Calculated properties

crystal; space group; system; theory; result
Y4NbN5; I4; -; DFT (PBEsol); N(E) within ~0.2 eV of EF 0.272 states/eV per atom
FeTa5 (110); P4/mmm, #123; film thickness 9.0 Å; hybrid DFT (HSE06); "N(E) within ~0.2 eV of EF 0.732 states/eV per atom; spin polarization near EF -6.73 %; maximum site-projected spin moment 2.493 Bohr magnetons"
Al2NiTi (11-20); P3m1, #156; film thickness 8.4 Å; BEEF-vdW; N(E) within ~0.2 eV of EF 0.786 states/eV per atom
PtCo4Fe; P6/mmm, #191; -; DFT (r2SCAN); "N(E) within ~0.2 eV of EF 0.709 states/eV per atom; spin polarization near EF -64.68 %; GH 40.27 GPa; Young's modulus E in the Hill approximation 113.2 GPa; C11 339.4 GPa; C12 120.4 GPa"